- SnCdSe2 (P63mc, #186): HSE06 calculated band gap 1.2 eV